Calculated properties

crystal  space group  system  theory  calculated energy band gap [eV]  lab value
chalcopyrite copper aluminum disulfide  #122  biaxial ε∥ = -0.5%, (001) plane  DFT-PBEsol  1.8  unstrained CuAlS2 (chalcopyrite, I-42d): band gap 3.5 eV (direct)
Nb2Mo3Se10  #8  under biaxial strain of -3.6% in the (001) plane, other dimensions fixed  optB88-vdW  0.0  -